Task: estimate the DFT-LDA result for perovskite CaTiO3 with 4 Sn for Ti in 8 formula units (one quasi-random cell, stress-free, space group P1, pseudocubic axes a ≤ b ≤ c) (remark: the same calculation in r2SCAN+rVV10 missed its lab check; the cell is polar, so this may be a frozen ferroelectric's response).
Answer: frequency of the soft mode polarized along a 112 cm^-1, soft-mode wavenumber along b 145 cm^-1, ω_soft (E ∥ c) 134 cm^-1, Δε_soft/ε_ion along a 0.46, relative contribution of the soft mode to the lattice dielectric constant along b 0.10 and c-axis soft-mode contribution normalized to the c-axis ionic dielectric constant 0.19

Task: estimate the HSE06 hybrid DFT result for tetragonal (P42/nmc) ZrO2 doped with 12.5 at.% Ti (cation basis) (stress-free, one quasi-random Zr28Ti4O64 cell) (remark: the same calculation in r2SCAN+rVV10 missed its lab check; the tetragonal cell is distorted, and is tetragonal only on average).
Answer: tr(ε^S)/3 (static, relative) 52.4, lowest principal static dielectric constant at constant strain 19.6, intermediate principal static dielectric constant (strain-clamped) 63.7 and largest principal static dielectric constant at fixed strain 74.0

Task: estimate the r2SCAN+rVV10 on rescaled r2SCAN geometries result for vacancy-trapped phosphorus in W (Im-3m, No. 229) (vacancies in equilibrium, under 1 bar each of PH3 and H2, if no compound forms) (remark: not checked against measurements).
Answer: log10 of the phosphorus solubility (atoms per host atom) at 100 °C -14.0, log10 of the phosphorus solubility (atoms per host atom) at 400 °C -7.0 and log10 of the phosphorus solubility (atoms per host atom) at 800 °C -3.6

Q: What does rev-vdW-DF2//r2SCAN+rVV10 give for reconstructed hydroxylated hexagonal La2O3(0001) (OH-terminated) with 10.0 OH/nm² replaced by F (1.20 nm² cell) (remark: a rebuilt layer, which a real surface needn't reach)?
A: The ΔE_vac vs. the unmodified surface (referenced to the potential deep in the slab) is 1.43 eV.

Task: estimate the r2SCAN+rVV10//rev-vdW-DF2 result for *CH2CC → *CHCC + *H over Ru(10-15) (remark: the same calculation in rev-vdW-DF2 missed its lab check).
Answer: Ea from the adsorbed reactant 0.86 eV

Task: estimate the HISS result for V_O in amorphous In-Ga-Zn-O (In:Ga:Zn = 1:3:2 at. ratio) (168-atom sample no. 7) (remark: a learned potential made the glass; not checked against measurements).
Answer: (+2/0) charge transition level below the conduction band minimum, between the most stable site of each charge state 0.75 eV

Q: What does rev-vdW-DF2 give for solid C6H16Cl2GeN2 (SMILES CN(C)CC[N+](C)(C)[Ge-]([Cl])[Cl]) (molecular crystal, space group P21/c, 4 formula units per primitive cell)?
A: The density is 1.599 g cm⁻³ and the lattice parameter (unique axis) is 15.211 angstrom.

Task: estimate the rev-vdW-DF2 result for the reaction SiN(CH3)2* + H* → HN(CH3)2* + Si* on Si-terminated tetragonal WSi2(112) (remark: this method missed its lab check; the saddle is only one stage's, and another may be higher; DFT didn't follow the whole path).
Answer: activation barrier from reactants adsorbed at infinite separation 1.18 eV

Q: What does HSE06 hybrid DFT give for an interstitial Pt atom in beta-Si3N4 (P63/m, No. 176) (net spin 1 μB at charge -1 and 0 μB at charge -2) (remark: one charge is never the lowest (negative U); such energies were too low in their lab check)?
A: The vertical emission energy for radiative capture of an electron by the defect in charge state -1 is 0.81 eV, the vertical photoionization energy for electron emission from charge state -2 is 2.60 eV, the vertical PL energy, valence band hole captured by the defect at q = -2 is 3.16 eV and the vertical hole photoionization energy of the defect in charge state -1 is 4.95 eV.

Q: What does r2SCAN+rVV10 give for tricarbonyl(1,3-cyclohexadiene)ruthenium adsorbed on bare RuAl(110) (coverage 1.00 per nm², intact)?
A: The largest change in C-C bond length on adsorption is -0.028 angstrom.

Task: estimate the DFT (PBEsol) result for Ge diffusion along the Σ5 (210)[001] symmetric tilt grain boundary in fcc Al (remark: the same calculation in r2SCAN missed its lab check).
Answer: Em(Ge_Al–V_Al) along [001] 0.49 eV, Em(Ge_Al–V_Al) along [1-20] 0.54 eV, barrier to germanium migration by an interstitial or interstitialcy mechanism along [001] 0.38 eV and barrier to germanium migration by an interstitial or interstitialcy mechanism along [1-20] 0.70 eV

Q: What does r2SCAN+rVV10 give for Cl_S in free-standing monolayer 2H-MoS2 under 4% biaxial tensile strain (remark: depends on the cell's size; a carrier spreads over the cell; a lower bound, as the guest's own compounds aren't counted; not checked against measurements)?
A: The E^f(q = 0) at the Mo-rich limit, Cl chemical potential set by gaseous Cl2 is -0.68 eV and the E^f(q = 0) at the S-rich limit, Cl chemical potential set by gaseous Cl2 is 0.63 eV.

Task: estimate the PBEsol + Landauer transport result for the Σ19 (532)[-111] symmetric tilt grain boundary in fcc Ag (remark: the same calculation in r2SCAN missed its lab check).
Answer: specific resistance 0.200 fΩ m², mean electron reflection probability 14.8 % and areal Landauer conductance 0.7431 ×10¹⁵ S/m²

Task: estimate the r2SCAN meta-GGA result for an interstitial B atom in AlOs (Pm-3m, No. 221) (most stable site, B next to 2 Al and 4 Os).
Answer: lowest of the three local vibrational mode energies of B (host atoms fixed) 80 meV, energy quantum of the second-highest of the three localised boron vibrations with the host held fixed 80 meV and vibrational quantum hν of B in a rigid host (stiffest of three modes) 114 meV

Task: estimate the r2SCAN+rVV10 result for Hf(NEt2)4 adsorbed on Si(100)-(2×1), with one OH and one H on each dimer, and every OH on the same side of the row (coverage 0.42 per nm², intact) (remark: at best metastable, as a reacted form is lower in r2SCAN+rVV10).
Answer: deformation energy of the substrate 0.20 eV, energy cost of distorting the adsorbate from its free geometry to its adsorbed geometry 0.14 eV, adsorbate-surface interaction energy E_int at the adsorbed geometry -1.40 eV and adsorption energy contribution from nonlocal vdW correlation -0.73 eV

Q: What does ωB97M-V/SMD//B3LYP-D4 give for the aqueous cleavage of the Si-N bond of Si(NH2)3-N(CH3)SiH3 (a cluster model of SiCN) by water (helped by H3PO4) (3 further explicit waters, etchant at 1 mol/L, associative path) (remark: this method missed its lab check)?
A: The electronic energy of the seventh transition state relative to the separated reactants (H transfer) is -129.1 kJ/mol, the electronic energy of the seventh intermediate relative to the separated reactants (adduct) is -142.1 kJ/mol, the electronic energy of the eighth transition state relative to the separated reactants (H transfer) is -117.6 kJ/mol, the electronic energy of the eighth intermediate relative to the separated reactants (adduct) is -130.4 kJ/mol and the electronic energy of the product complex relative to the isolated reactants is -173.4 kJ mol⁻¹.

Task: estimate the r2SCAN ΔSCF on r2SCAN+rVV10 geometries result for a C atom (in a molecule with no bond to the surface; bonded to 3 H and C) of intact adsorbed BuOH on α-cristobalite SiO2(101) surface with 4.9 single silanol groups per nm² (coverage 0.61 per nm²) (remark: its lab check passed, but had no case like this).
Answer: C 1s XPS peak position on a binding-energy scale zeroed at the adsorbate-free surface's vacuum level and calibrated with one measured line 290.28 eV

Task: estimate the PBEsol + a wind-force scattering model result for the hop of a host Al atom into an adjacent Al vacancy in MoAl5 (R-3c, No. 167) (2.79 Å jump with fractional vector -0.66, -0.34, 0, from the 18e Al site to an equivalent one) (remark: the same calculation in r2SCAN missed its lab check; its sign is often wrong in transition metals).
Answer: electron-wind coefficient K = Z*_wind ρ for current along the jump (negative for a push along the electron flow) -28 μΩ-cm

Task: estimate the PBE0-D3(BJ) result for the gas-phase reaction Sc(MeCp)3 + H2O → Sc(MeCp)2(OH) + MeCpH.
Answer: absolute value of the TS imaginary frequency 1137 cm^-1, breaking O-H bond length in the transition state 1.292 angstrom, breaking Sc-C bond length in the transition state 3.203 angstrom, forming C-H bond length in the transition state 1.362 angstrom and forming Sc-O bond length in the transition state 2.062 angstrom

Task: estimate the optB88-vdW//rev-vdW-DF2 result for RhZn (Pm-3m) (remark: not checked against measurements).
Answer: enthalpy of formation at 298 K (harmonic approximation) -0.378 eV/atom

Task: estimate the RPBE//rev-vdW-DF2 result for scission of the bond between Al and N(CH3)2 in Al(N(CH3)2)2(acac)* giving Al(N(CH3)2)(acac)* + N(CH3)2* on the Al/Ni-terminated NiAl(110) slab (acac: acetylacetonate) (remark: this method puts whole depositions too far uphill).
Answer: reaction energy E_rxn, non-interacting separate adsorbates -0.14 eV

Q: What does scalar-relativistic ωB97M-V give for an isolated pair of neutral Sn and Bi atoms (lowest electronic state found, relative to the separate atoms) (remark: not checked against measurements; lacks spin-orbit coupling, which matters here)?
A: The interaction energy at a separation of 1.2 Å is 151.0 eV, the interaction energy at a separation of 1.3 Å is 98.03 eV, the interaction energy at a separation of 1.4 Å is 64.07 eV, the interaction energy at a separation of 1.5 Å is 41.94 eV, the interaction energy at a separation of 1.6 Å is 27.28 eV and the interaction energy at a separation of 1.8 Å is 10.77 eV.

Q: What does scalar-relativistic MP2 give for an isolated pair of neutral Ar and Pb atoms (lowest electronic state found, relative to the separate atoms) (remark: not checked against measurements; lacks spin-orbit coupling, which matters here)?
A: The interaction energy at a separation of 2.8 Å is 0.081 eV and the interaction energy at a separation of 3 Å is -0.026 eV.

Task: estimate the r2SCAN+rVV10 result for the reaction HfCl4 → HfCl3* + Cl* at a full inhibitor layer of pyrrole (bound by pyrrole → C4H4N* + ½ H2; 4.0 per nm²) on Cu (111), bare (1.48 nm² cell) (remark: not checked against measurements; an unconfirmed saddle; the inhibitors move aside, over an unknown barrier).
Answer: transition-state level, with the zero of energy at the separated reactants -0.68 eV, activation barrier from the adsorbed state 0.53 eV and ETS(inhibited) − ETS(uninhibited), each at its best site 0.43 eV